Formula; Space group; Theory; Remark; Lead of the best antiparallel order over parallel spins by the RPA [meV per magnetic atom]
iron oxybromide; Pmmn; derived from the RPA on the spins' coupling (on r2SCAN+U's orbitals); -; 106
CoPtF6; R-3; derived from the RPA on the spins' coupling (on r2SCAN+U's orbitals); too small to rank the orders; 0.0
Ac2Co2O3Se2; I4/mmm; derived from the RPA on the spins' coupling (on r2SCAN+U's orbitals); -; 43
MoMgF₆; R-3; derived from the RPA on the spins' coupling (on r2SCAN+U's orbitals); too small to rank the orders; 0.0
WMnYRbO₆; P2₁; derived from the RPA on the spins' coupling (on r2SCAN+U's orbitals); too small to rank the orders; 4
CoCu₂SiO₅; C2/m; derived from the RPA on the spins' coupling (on r2SCAN+U's orbitals); too small to rank the orders; 3.4
CoC₆O₂N₆H₈; C2/m; derived from the RPA on the spins' coupling (on r2SCAN+U's orbitals); too small to rank the orders; -0.2
cobalt dititanate; Cmcm; derived from the RPA on the spins' coupling (on r2SCAN+U's orbitals); -; 12